the gas-phase dissociative electron attachment e⁻ + SnH(OMe) → Sn(OMe)⁻ + H by r2SCAN-D4//ωB97X-D3(BJ) (remark: not checked against measurements) -> thermochemical threshold energy at 0 K 1.55 eV
gas-phase ion-pair process e⁻ + IrH(PF₃)₄ → IrH(PF₃)₃⁺ + PF₃⁻ + e⁻ by B2GP-PLYP-D3(BJ)//ωB97X-D3(BJ) (remark: not checked against measurements) -> thermochemical threshold energy at 0 K 10.86 eV
gas-phase DEA pathway from BCl₂(OH) to the fragment anion OH⁻ and its neutral counterpart BCl₂ by PBE0-D3(BJ)//ωB97X-D3(BJ) (remark: not checked against measurements) -> thermochemical threshold energy at 0 K 4.55 eV
the gas-phase dissociative electron attachment e⁻ + GaCl(OH) → Ga(OH) + Cl⁻ by ωB97M-V//ωB97X-D3(BJ) (remark: not checked against measurements) -> thermochemical threshold energy at 0 K -1.51 eV
gas-phase dissociative ionization e⁻ + AlCl(OtBu) → AlCl⁺ + OtBu + 2 e⁻ by CCSD(T)//ωB97X-D3(BJ) (remark: not checked against measurements) -> thermochemical threshold energy at 0 K 12.21 eV
gas-phase ion-pair dissociation e⁻ + MgI₂ → MgI⁺ + I⁻ + e⁻ by ωB97M-V//ωB97X-D3(BJ) (remark: not checked against measurements) -> thermochemical threshold energy at 0 K 7.80 eV
dissociative electron attachment to gas-phase CH₂ClBr yielding H⁻ and CHClBr by PBE0-D3(BJ)//ωB97X-D3(BJ) (remark: not checked against measurements) -> thermochemical threshold energy at 0 K 3.33 eV
the gas-phase ion-pair formation e⁻ + MoH(CO)3 → Mo(CO)3⁺ + H⁻ + e⁻ by ωB97M-V//ωB97X-D3(BJ) (remark: not checked against measurements) -> thermochemical threshold energy at 0 K 8.81 eV
the gas-phase dissociative ionization e⁻ + RuI(CO)2 → Ru(CO)2⁺ + I + 2 e⁻ by r2SCAN-D4//ωB97X-D3(BJ) (remark: not checked against measurements) -> thermochemical threshold energy at 0 K 10.55 eV
process CBr₂I₂(g) + e⁻ → CBrI₂(g) + Br⁺(g) + 2e⁻ by PBE0-D3(BJ)//ωB97X-D3(BJ) -> thermochemical threshold energy at 0 K 13.86 eV
the gas-phase dissociative ionization e⁻ + Hf(OH)3 → Hf(OH)2 + OH⁺ + 2 e⁻ by ωB97M-V//ωB97X-D3(BJ) (remark: not checked against measurements) -> thermochemical threshold energy at 0 K 18.31 eV
the gas-phase dissociative ionization e⁻ + RhH(CO) → Rh(CO) + H⁺ + 2 e⁻ by B2GP-PLYP-D3(BJ)//ωB97X-D3(BJ) (remark: not checked against measurements) -> thermochemical threshold energy at 0 K 16.31 eV